Calculated properties

Within HISS, NiCoNbSi2 (space group F222, No. 22) is found to have a density of states within about 0.4 eV of the Fermi level of 0.160 states/eV per atom, a spin polarisation near the Fermi level of -16.56 % and a largest spin moment on one atom of 1.547 μB.